Q: What does r²SCAN give for Rb2P3N3 in Fmmm?
A: The mean distance from P to its nearest neighbour is 1.552 Å.